Simulation summary

(110) fluorite-type CoSi₂ surface (Fm3̄m, no. 225), t_film = 9.4 Å | DFT-PBE | average DOS within approximately ±0.2 eV of the Fermi level 0.553 states/eV per atom
ordered CdS₀.₄Se₀.₂Te₀.₄ (R3m, no. 160) | PET-MAD-S 1.6 (machine-learned potential) | GH 15.65 GPa | Hill-averaged Young's modulus 42.18 GPa | elastic stiffness constant C11 70.14 GPa | elastic stiffness constant C12 34.20 GPa | elastic stiffness constant C13 31.81 GPa | elastic stiffness constant C33 79.22 GPa
(110) rock salt SnTe surface, t_film = 9.0 Å | DFT (LDA) | CBM depth below vacuum 4.13 eV; vs observed: SnTe (cubic, Fm-3m): electron affinity 4.5 eV (298 K)
NaCl-type NaI, tellurium atom occupying an iodine lattice site (Te_{I}), doped with 25% tellurium | DFT-PBEsol | lattice parameter a 6.377 Å | avg. dopant–NN distance (6 neighbors) 3.189 Å | ΔV_atom/V_atom -0.703 %